When Ba3LaIrO6 (R-3c) (at 600 K) is calculated with DFT-r2SCAN, the 50% quantile of the κ_L-weighted phonon frequency distribution is 56 1/cm and the 90% quantile of the κ_L-weighted phonon frequency distribution is 142 1/cm.

When SnCdGeAsP (P1) is calculated with r2SCAN with spin–orbit coupling (remark: The undoped crystal's own electrons and holes change the coefficient by 10 μV/K or more up to 10²⁰ per cm³ at 300 K, up to 10²⁰ at 600 K and up to 10²⁰ at 900 K, and the second set's often at heavier doping and lower temperature too. Those values, of which some even have their sign reversed, hang on the overlap, and on giving electrons and holes the same relaxation time. r2SCAN can close a real gap. HSE06 gives these bands a gap of 0.04 eV), the undoped thermopower at 300 K with ∇T along the direction of best electrical conduction is -4 μV K⁻¹, the undoped thermopower at 600 K with ∇T along the direction of best electrical conduction is -5 μV K⁻¹, the undoped thermopower at 900 K with ∇T along the direction of best electrical conduction is 3 μV K⁻¹, the undoped Seebeck coefficient along the second-best conducting direction at 300 K is -48 μV K⁻¹, the undoped Seebeck coefficient along the second-best conducting direction at 600 K is -78 μV K⁻¹ and the undoped Seebeck coefficient along the second-best conducting direction at 900 K is -80 μV K⁻¹.